First-principles data

formula  system  theory  Sn–hydroxido Wiberg BO  minimum tin–water Wiberg bond index  highest WBI among the Sn–H2O bonds
[Sn(OH)(H2O)5]³⁺(aq)  octahedral, singlet  ωB97M-V/SMD//B3LYP-D4 with no outer waters  0.76  0.40  0.41